{"formula": "trigonal potassium dichloroargentate", "sg": "P-3m1, No. 164", "xc": "DFT (r2SCAN)", "directional harmonic mean hole mass ⟨1/m_h*⟩⁻¹ [mₑ]": 1.621}